First-principles data

Sc3InAlN5 in R3m, ε_biax = +0.75% in the (10-10) plane by PET-MAD-S 1.6 (machine-learned potential) => total energy per atom referenced to zero strain 1.716 meV atom⁻¹, half-trace of the in-plane stress tensor (compression negative) 3.274 GPa
SrO in P6_3/mmc, ε_biax = +1% in the (11-20) plane by rigid-ion Morse (force field) => total energy per atom referenced to zero strain 1.589 meV atom⁻¹, half-trace of the in-plane stress tensor (compression negative) 1.474 GPa
SiSn in P-3m1, +1% [11-20] uniaxial strain by SG4 => total energy per atom referenced to zero strain 0.816 meV atom⁻¹, uniaxial tensile stress (negative in compression) 0.976 GPa
4H-SnS2, uniaxial ε_[11-20] = +2%, ε⊥ = 0 by MACE-MPA-0+D3(BJ) (machine-learned potential) => total energy per atom referenced to zero strain 3.785 meV atom⁻¹, uniaxial tensile stress (negative in compression) 2.656 GPa
Ti3Al in P63/mmc, -2.4% biaxial strain in the (10-10) plane by r²SCAN+D3(BJ)-ATM => total energy per atom referenced to zero strain 14.02 meV atom⁻¹, half-trace of the in-plane stress tensor (compression negative) -5.902 GPa
Hf3Ti2S5Se5 in Cm, -3% biaxial strain parallel to (010), zero out-of-plane strain by r²SCAN+D3(BJ) => total energy per atom referenced to zero strain 13.41 meV atom⁻¹, half-trace of the in-plane stress tensor (compression negative) -3.388 GPa
K2PdHg2Cl8 in C2/m, ε_biax = +1.5% in the (100) plane by CHGNet 0.3.0+D3(BJ) (machine-learned potential) (remark: doubtful: it relaxed to a cell whose proportions differ from the given one's by over 8%) => total energy per atom referenced to zero strain 0.732 meV atom⁻¹, half-trace of the in-plane stress tensor (compression negative) 0.241 GPa
Ca2Fe2Pb2C in C2/m, ε_biax = -4.5% in the (001) plane by PET-OMAD-S (machine-learned potential) => total energy per atom referenced to zero strain 13.47 meV atom⁻¹, half-trace of the in-plane stress tensor (compression negative) -2.242 GPa
BaCuSb in P6_3/mmc, ε_biax = +1% in the (10-10) plane by CHGNet 0.3.0+D3(BJ) (machine-learned potential) => total energy per atom referenced to zero strain 0.676 meV atom⁻¹, half-trace of the in-plane stress tensor (compression negative) 0.404 GPa
CuGaTeS in Cc, ε_biax = +1% in the (001) plane by PBEsol => total energy per atom referenced to zero strain 1.052 meV atom⁻¹, half-trace of the in-plane stress tensor (compression negative) 0.793 GPa
Zn7S3Se4 in Imm2, +1% biaxial strain parallel to (001), zero out-of-plane strain by Stillinger-Weber (force field) => total energy per atom referenced to zero strain 2.269 meV atom⁻¹, half-trace of the in-plane stress tensor (compression negative) 1.669 GPa
PdTe5 in C2/m, -1% biaxial strain in the (001) plane by PET-OMat-S (machine-learned potential) => total energy per atom referenced to zero strain 0.795 meV atom⁻¹, half-trace of the in-plane stress tensor (compression negative) -0.453 GPa
zinc-blende InSb, ε_biax = +1.6% in the (110) plane by TPSS => total energy per atom referenced to zero strain 3.433 meV atom⁻¹, half-trace of the in-plane stress tensor (compression negative) 1.177 GPa
Cd5ZnSSe5 in P3m1, ε_biax = -1% in the (0001) plane by SevenNet-0 (machine-learned potential) => total energy per atom referenced to zero strain 1.306 meV atom⁻¹, half-trace of the in-plane stress tensor (compression negative) -0.747 GPa
Mg2ZnO3 in I4/mmm, +1% biaxial strain in the (100) plane by LDA => total energy per atom referenced to zero strain 2.157 meV atom⁻¹, half-trace of the in-plane stress tensor (compression negative) 3.673 GPa
C5Cl3MnO5Sn in P2_1/c, ε_biax = +1% in the (001) plane by rVV10 => total energy per atom referenced to zero strain 0.257 meV atom⁻¹, half-trace of the in-plane stress tensor (compression negative) 0.204 GPa
Co9ZnGa2 in P4/mmm, -4.5% biaxial strain parallel to (001), zero out-of-plane strain by PBEsol (remark: doubtful) => total energy per atom referenced to zero strain 70.07 meV atom⁻¹
B20 MnSi in P213, -0.5% biaxial strain in the (110) plane by CHGNet 0.3.0 (machine-learned potential) => total energy per atom referenced to zero strain 0.345 meV atom⁻¹, half-trace of the in-plane stress tensor (compression negative) -0.792 GPa
In6AsP5 in P31m, +3% [11-20]/[1-100] shear strain by r2SCAN => total energy per atom referenced to zero strain 2.432 meV atom⁻¹, τ_shear 0.995 GPa
α-Ga4GeO8, -3% [010] uniaxial strain by PBEsol => total energy per atom referenced to zero strain 9.502 meV atom⁻¹, uniaxial tensile stress (negative in compression) -9.266 GPa
SnHg3S4 in P-43m, ε_biax = -1% in the (001) plane by PBEsol => total energy per atom referenced to zero strain 0.555 meV atom⁻¹, half-trace of the in-plane stress tensor (compression negative) -0.329 GPa
cubic double perovskite Ba2FeMoO6, ε_biax = -1.6% in the (110) plane by MACE-MPA-0 (machine-learned potential) => total energy per atom referenced to zero strain 5.238 meV atom⁻¹, half-trace of the in-plane stress tensor (compression negative) -3.893 GPa
MgZn2O3 in P3m1, +1.2% [11-20] uniaxial strain by r²SCAN+D3(BJ) => total energy per atom referenced to zero strain 0.641 meV atom⁻¹, uniaxial tensile stress (negative in compression) 1.453 GPa
Cd3BeS2Te2 in Pm, ε_biax = +0.75% in the (001) plane by PET-OMat-S (machine-learned potential) => total energy per atom referenced to zero strain 0.788 meV atom⁻¹, half-trace of the in-plane stress tensor (compression negative) 0.610 GPa
SiO2 in P6_322, -2% [1-100] uniaxial strain by Vashishta (force field) => total energy per atom referenced to zero strain 1.016 meV atom⁻¹, uniaxial tensile stress (negative in compression) -1.046 GPa
Zr3Co2Cu in P4/mmm, ε_biax = -0.5% in the (001) plane by MACE-MPA-0 (machine-learned potential) => total energy per atom referenced to zero strain 0.331 meV atom⁻¹, half-trace of the in-plane stress tensor (compression negative) -0.625 GPa
Cs2Cu2ZrTe4 in C222, ε_biax = -0.75% in the (001) plane by PBEsol => total energy per atom referenced to zero strain 0.808 meV atom⁻¹, half-trace of the in-plane stress tensor (compression negative) -0.402 GPa
LiAgAl2Sn2Se8 in Imm2, +0.5% [001] uniaxial strain by PBEsol => total energy per atom referenced to zero strain 0.058 meV atom⁻¹, uniaxial tensile stress (negative in compression) 0.174 GPa
La4Y3AlO12 in P-1, +2.4% biaxial strain in the (100) plane, other dimensions held by r2SCAN => total energy per atom referenced to zero strain 15.21 meV atom⁻¹, half-trace of the in-plane stress tensor (compression negative) 7.122 GPa
D019 WCo3 in P6_3/mmc, ε_biax = -0.8% in the (10-10) plane by PET-OMat-S (machine-learned potential) => total energy per atom referenced to zero strain 2.390 meV atom⁻¹, half-trace of the in-plane stress tensor (compression negative) -4.181 GPa
SrCaNi4F12 in C2/m, ε_biax = +2% in the (001) plane by CHGNet 0.3.0 (machine-learned potential) => total energy per atom referenced to zero strain 2.158 meV atom⁻¹, half-trace of the in-plane stress tensor (compression negative) 1.260 GPa
Hf3Ga2 in P4/mbm, +3% biaxial strain in the (001) plane by HSE06 (remark: doubtful) => total energy per atom referenced to zero strain 3.173 meV atom⁻¹